{"compound": "tetragonal P42/nmc Hf0.5Zr0.5O2 with Mg substituting 3.12% of the cation sites and charge-compensating vacancies on 1.56% of the O sites", "system": "lattice-matched to the polar phase's (111) plane under +2% biaxial strain, own minimum-energy orientation, cation disorder from a single Zr16Hf15MgO63 SQS", "method": "DFT (LDA)", "remark": "not checked against measurements; the tetragonal cell is distorted, and is tetragonal only on average", "one third of the trace of the optical dielectric tensor": 5.24}
{"compound": "initially clean monoclinic HfO2(-111) with 0.8 HBr per nm² adsorbed", "system": "1.31 nm² surface cell", "method": "HSE06//r2SCAN+rVV10", "modification-induced vacuum level shift, measured against the potential deep inside the slab [eV]": 0.16}
{"compound": "methyl-terminated amorphous SiO2 with residual OH (2.8 Si-CH3 and 1.4 OH per nm²), a model of SiOCH", "system": "bis(ethylcyclopentadienyl)ruthenium adsorbed on a full inhibitor layer of butyl(dimethylamino)dimethylsilane (bound by SiMe2(nBu)(NMe2) + H* → SiC6H15* + C2H7N; 0.7 per nm²), 1.45 nm² supercell", "method": "r2SCAN+rVV10", "remark": "not checked against measurements; one patch of a glass that a learned potential made; the slab may have a lower form", "molecular adsorption energy, E(surface + molecule) − E(surface) − E(molecule) [eV]": -0.70}
{"compound": "HCl adsorbed on bare WC(0001), ending in W", "system": "coverage 1.14 per nm², intact", "method": "vdW-DF2", "remark": "the same calculation in r2SCAN+rVV10 missed its lab check; at best metastable, as a reacted form is lower in r2SCAN+rVV10", "adsorption energy E_ads (negative = exothermic) [eV]": -0.19}
{"compound": "IGZO", "space_group": "#10", "system": "Tc dopant on a Ga site, ordered cations, ground-state configuration in each charge state", "method": "DD-r2SCAN", "remark": "not checked against measurements", "relaxation volume at charge +1, Fermi level at the top of the valence band [Å3]": 7.4, "relaxation volume for q = +1, E_F at the CBM [Å3]": 11.1}
{"compound": "rhodium silicide", "space_group": "#198", "system": "free-standing [110] NW (diameter 0.86 nm), 30 atoms per unit cell, composition Rh15Si15, T = 300 K, transport along the wire axis", "method": "PBEsol on rescaled r2SCAN geometries", "remark": "not checked against measurements; functionals differ widely on its moments; the k-mesh may miscount a channel", "ballistic conductance G_b [G₀]": 1.39, "ballistic conductance normalised to cross-sectional area [×10¹⁵ S/m²]": 0.186, "ballistic conductance per area normalized to the bulk value": 1.85, "ratio of electrical conductivity to that of the bulk for a common constant relaxation time": 0.781}
{"compound": "bare W(110)", "system": "reaction Hf(OtBu)4 → Hf(OtBu)3* + OtBu* (Hf(OtBu)4 = tetrakis(tert-butoxo)hafnium) at a full inhibitor layer of 3-hexyne (bound by hexyne → C6H9* + ½ H2; 3.4 per nm²), less one molecule per cell,, 1.48 nm² cell", "method": "optB88-vdW//r2SCAN+rVV10", "remark": "not checked against measurements", "saddle-point energy relative to the isolated reactants [eV]": 1.52, "shift of the transition-state energy by the inhibitor, inhibited less uninhibited surface, each at its best site [eV]": 3.94, "energy change of reaction from isolated reactants to adsorbed products [eV]": 0.53}
{"compound": "Ir", "space_group": "Fm-3m", "system": "(11 -1 1) surface, unreconstructed, vicinal to (100)", "method": "LDA on rescaled PBEsol geometries", "remark": "not checked against measurements", "WF [eV]": 5.81}
{"compound": "amorphous Al2O3 bearing 7.2 fluorine atoms per square nanometer", "system": "surface O atom (bonded to O and 3 Al; 3.6 Å below the adsorbate-free surface's top heavy atom) beside reacted XeF2 (split into Xe (with no bond to the surface) and 2 × F (on Al)), at a coverage of 0.90/nm²", "method": "PBEsol ΔSCF on r2SCAN+rVV10 geometries", "remark": "its lab check passed, but had no case like this; one small patch, and a learned potential made the glass; the surface is metastable, as it has a lower form; other products may be lower; less sure, as electrons probably drifted into a level that the hole pulls down", "O 1s binding energy (referenced to the vacuum level of the adsorbate-free surface, calibrated to one measured line) [eV]": 539.26, "ΔE_B(O 1s) relative to the substrate line [eV]": 1.52}
{"compound": "gas-phase ion-pair dissociation e⁻ + CrOCl4 → CrOCl3⁺ + Cl⁻ + e⁻", "method": "B2GP-PLYP-D3(BJ)//ωB97X-D3(BJ)", "remark": "not checked against measurements; the double hybrid and the other functionals disagree", "thermochemical threshold at 0 K [eV]": 5.19}
{"compound": "Si vacancy on the Si/Zr-terminated (001) surface of C49 ZrSi2", "system": "ideal bulk termination", "method": "DFT (r2SCAN)", "remark": "this method missed its lab check on pure metals' adatoms; a lower path may exist; this ideal face wouldn't be stable in equilibrium", "energy barrier to migration at right angles to [100] [eV]": 2.52, "activation energy for diffusion perpendicular to [100] (formation + migration), stoichiometric crystal at 300 °C [eV]": 3.41}
{"compound": "Gd–Si co-doped polar o-phase ZrO2 (Pca2_1) with Gd on 12.5% and Si on 6.25% of cation sites, compensated by vacancies on 3.12% of O sites", "system": "zero pressure, one Zr26Gd4Si2O62 SQS", "method": "r2SCAN+rVV10", "remark": "not checked against measurements; the polar phase is strongly distorted", "lattice parameter a [Å]": 5.260, "b-axis length [Å]": 5.106, "lattice constant c [Å]": 5.128}
{"compound": "hydroxylated m-ZrO2(-111) (4.5 bridging OH nm⁻²)", "system": "reaction OH* + EtSH → SEt* + H2O (surface group's replacement), 1.33 nm² surface cell", "method": "ωB97M-V//r2SCAN+rVV10", "remark": "not checked against measurements", "adsorption energy before reaction (negative if bound) [eV]": -0.95}
{"compound": "SiClF3 on Si/Ti-terminated Ti5Si3(0001)", "method": "rev-vdW-DF2", "remark": "the program warned about an electronic state; some starts fell apart, so it may be short-lived", "ΔE_ZPE,ads [eV]": -0.02, "net charge of the adsorbed species by Bader analysis [e]": -1.25, "adsorption-induced work function change at a coverage of one adsorbate per 1.44 nm² [eV]": 0.50, "highest harmonic vibrational frequency of the adsorbate [1/cm]": 844}
{"compound": "AlAs4In3", "space_group": "#215", "system": "interstitial Mo, alloy with ordered site occupancies", "method": "r2SCAN+rVV10", "closest molybdenum–aluminum distance, charge state +3 [Å]": 2.76, "closest molybdenum–aluminum distance, charge state +2 [Å]": 2.61}
{"compound": "t-Hf0.5Zr0.5O2 (space group P42/nmc) co-doped with 12.5% La and 6.25% Si on cation sites plus 3.12% compensating V_O per O site", "system": "zero pressure, one Hf13Zr13La4Si2O62 SQS", "method": "DFT (r2SCAN)", "remark": "the same calculation in r2SCAN+rVV10 missed its lab check; the tetragonal cell is distorted, and is tetragonal only on average", "orientationally averaged static dielectric constant, clamped cell": 27.6, "lowest principal low-frequency permittivity at constant strain, electronic plus ionic": 25.2, "middle principal static relative permittivity at fixed strain": 28.1, "highest principal static k value at fixed strain": 29.4}
{"compound": "bare Ru(0001) versus amorphous Si2N2O with 1.7 NH2, 3.4 OH and 3.4 NH per nm²", "system": "initial uptake of RuO4 with no inhibitor, precursor at 10 Pa", "method": "transition-state theory on optB88-vdW//r2SCAN+rVV10 (no better than guessing on published processes)", "remark": "r2SCAN+rVV10 missed its lab check on sticking probabilities; first steps on ideal surfaces, not a film's selectivity; one patch of a glass that a learned potential made; the limits are for a further step that takes 1 s or no time; the slab has a lower form; this approach missed its lab check on selectivity; uptake on Ru(0001) may be too high", "lower bound on the orders of magnitude by which uptake is faster on Ru(0001) than on Si2N2O at 150 °C": 8.8, "lower bound on the orders of magnitude by which uptake is faster on Ru(0001) than on Si2N2O at 250 °C": 7.8, "lower bound on the orders of magnitude by which uptake is faster on Ru(0001) than on Si2N2O at 350 °C": 7.1, "log10(uptake rate on Ru(0001) / uptake rate on Si2N2O) at 150 °C, upper limit": 19.3, "log10(uptake rate on Ru(0001) / uptake rate on Si2N2O) at 250 °C, upper limit": 18.9, "log10(uptake rate on Ru(0001) / uptake rate on Si2N2O) at 350 °C, upper limit": 18.6}
{"compound": "gallium(III) arsenide", "space_group": "#216", "system": "tellurium replacing arsenic at the intrinsic stacking fault on the (111) plane, charge state +1", "method": "HSE06 on r2SCAN geometries (VASP)", "remark": "not checked against measurements; uncertain by about 0.005 eV from the potential step across the fault", "dopant segregation energy at the site closest to the fault plane, taken from the side of the polar fault with the lower dopant energy, negative values meaning segregation is favored [eV]": -0.038}
{"compound": "nickel monoaluminide", "space_group": "#221", "system": "free-standing (110) slab, 0.4 nm thick,, 2 monolayers", "method": "PBEsol on rescaled r2SCAN geometries", "remark": "this method missed its lab check on elements' work functions", "Φ [eV]": 4.85}
{"compound": "wurtzite AlN", "space_group": "P63mc", "system": "interstitial Ti", "method": "DD-RSH-CAM", "remark": "a lower state may be missing; this method missed its lab check", "most positive stable charge state [e]": 4, "lower end of the stable charge-state range [e]": 0.00}
{"compound": "an O vacancy holding two H in amorphous In-Ga oxide (In:Ga = 1:1)", "system": "mean over sites", "method": "HSE06 (relaxed in HSE06)", "remark": "a learned potential made the glass; not checked against measurements", "reaction energy (eV/H) for vacancy filling from gaseous H2, empty q = 0, filled q = 0, Fermi level pinned at the CBM, negative = favorable [eV]": 0.07, "reaction energy (eV/H) for vacancy filling from gaseous H2, empty q = +2, filled q = 0, Fermi level pinned at the CBM, negative = favorable [eV]": 0.00}
{"compound": "aqueous conversion of [Co(C3H2O4)(H2O)4] (octahedral, quartet, ligand bound by 2 carboxyl O) to [Co(C3H2O4)(H2O)3] (trigonal bipyramidal, quartet, ligand bound by 2 carboxyl O)", "system": "balanced by liquid water; ligand, in any protonation state: malonate", "method": "LC-ωPBE-D3(BJ)/SMD//B3LYP-D4 with no outer waters", "remark": "not checked against measurements", "standard Gibbs free energy change at 25 °C [kJ mol⁻¹]": 4.0}
{"compound": "gas-phase reaction NiCl2(AsH3) → NiCl2 + AsH3", "method": "r2SCAN-D4//PBE0-D3(BJ)", "remark": "this method missed its lab check", "bond-breaking enthalpy at 298 K [kJ mol⁻¹]": 64.6}
{"compound": "surface reaction cyclo[C(C(CH)(CH2))CCHC(CH3)CHCH](a) → cyclo[C(C(CH)(CH2))CCHC(CH2)CHCH](a) + H(a) on the Ru(10-15) facet", "method": "rev-vdW-DF2", "remark": "this method missed its lab check", "E_TS − E_IS, with the adsorbed reactant as initial state [eV]": 0.61}